First-principles data

the gas-phase ion-pair formation e⁻ + Ga(NEtMe)3 → Ga(NEtMe)2⁻ + NEtMe⁺ (rearranged) + e⁻
functional: ωB97M-V//ωB97X-D3(BJ)
remark: not checked against measurements
thermodynamic threshold (T = 0 K): 6.63 eV

Ir-Al compound IrAl (Pm-3m), random substitution of aluminum by iridium, 6.1 defects per 100 lattice sites, i.e. 12% of the Al sublattice
functional: r²SCAN on PBEsol geometries
remark: a cell changed shape, which a film might not allow
N(EF): 0.32 states/(eV atom)

the reaction Ni(tmeda)Cl2(g) + Si3H8(g) → NiSi2(s) + tmeda(g) + SiCl2(g) + 4 H2(g), tmeda: tetramethylethylenediamine
functional: r²SCAN+rVV10//rev-vdW-DF2
remark: this method missed its lab check, putting depositions too far uphill
electronic reaction energy ΔEr: -0.12 eV
ΔrG at 200 °C, pi = 1 bar for every gas: -2.73 eV
ΔrG at 300 °C, pi = 1 bar for every gas: -3.20 eV
ΔrG at 400 °C, pi = 1 bar for every gas: -3.68 eV

SiFI₃ adsorbed on the (110) facet of tetragonal-phase MoSi₂ terminated by molybdenum and silicon
functional: detailed balance with unit sticking on RPBE//rev-vdW-DF2
remark: the same calculation in rev-vdW-DF2 missed its lab check on binding energies
lg(k_des/s⁻¹) at T = 200 °C: 2.6
lg(k_des/s⁻¹) at T = 300 °C: 5.1
lg(k_des/s⁻¹) at T = 400 °C: 6.9

ZnO (P63mc) with Lu on 2.78% of the Zn sites (1.2×10²¹ cm⁻³), periodic array of neutral dopants, at the undoped r2SCAN lattice, no spin-orbit coupling
functional: HSE06 on r²SCAN geometries
remark: not checked against measurements
number of delocalised electrons contributed per dopant: 1
calculated host Eg without dopants: 2.514 eV

CH3C(O)O adsorbed on Co(0001)
functional: rev-vdW-DF2
smallest bond length between O of the adsorbate and Co of the surface: 1.96 angstrom
max. C-H bond length (adsorbate): 1.10 angstrom
d_C–C of the adsorbed species: 1.50 angstrom
d(C–O) in the adsorbate: 1.27 angstrom

dissociation of adsorbed SiCl₂ into SiCl* and Cl* on Si-terminated NbSi₂(10-12)
functional: rev-vdW-DF2
remark: this method missed its lab check
activation energy from the adsorbed reactant: 0.21 eV
apparent activation barrier, referenced to the gas-phase reactant: -1.84 eV

gaseous P(SiH3), name: (silyl)phosphorus
functional: ωB97M-V//ωB97X-D3(BJ)
remark: the singlet is spin-contaminated, so the true gap is probably about twice this
ΔE_elec(singlet − triplet): 0.40 eV

4H-SiC (P63mc), Pb on Si's site, 4H polytype, hexagonal (h) Si site, neutral, averaged over directions
functional: HSE06 (partly with r²SCAN force constants) + T-matrix and Boltzmann transport
remark: the same calculation in r2SCAN missed its lab check; rough, as it's largely extrapolated to long waves; from a small supercell, whose images affect the defect strongly
kL (300 K, defect conc. 1e21 cm⁻³): 38.8 W/m·K

zinc-blende Ge₀.₅Si₀.₅, Taᵢ center
functional: r2SCAN
remark: this charge state isn't settled
Bader charge of the Ta atom in charge state +2: 0.90 e
Bader charge of the Ta atom in charge state +1: 0.80 e

N_i (within the layer) in free-standing single-layer WSi₂N₄
functional: dielectric-dependent range-separated hybrid r²SCAN
remark: the same atoms are lower as another defect; such values missed their lab check
(+/0) thermodynamic transition level above the valence band edge: 0.40 eV
(+/0) thermodynamic transition level below the conduction band edge: 2.86 eV
vacuum-aligned ε(+1/0): -5.39 eV
(0/-) thermodynamic transition level above the valence band edge: 1.41 eV
(0/-) thermodynamic transition level below the conduction band edge: 1.85 eV
vacuum-aligned ε(0/-1): -4.38 eV

low-density amorphous InGaZnO₄ (5.24 g/cm³), O atom (bonded to 2 In and 1 Zn; 3.60 Å from the defect) at an O vacancy (charge 0; the missing O was bonded to 2 In and 2 Zn; nearest metals In at 1.7 Å, Zn at 1.9 Å, In at 2.1 Å, Zn at 2.1 Å and Ga at 3.4 Å)
functional: LAK on r²SCAN geometries
remark: such values missed their lab check; a learned potential made the glass
¹⁷O NMR quadrupolar coupling parameter C_Q: 4.32 MHz